When a (211) slab of Zn3Zr (space group Pm-3m) is calculated with DFT-r2SCAN, the surface energy γ is 1.6 J m-2.

We ran DFT-r2SCAN on a (100) slab of MnNi2 (space group P4/mmm) and found that its surface energy γ is 2.4 J m-2.

We ran DFT-r2SCAN on the (001) surface of Mn24Ni5 (space group C2) and found that its surface energy γ is 1.5 J m-2.

When the (210) surface of Fe3NiSi (space group P213) is calculated with DFT-r2SCAN, the surface energy γ is 2.4 J m-2.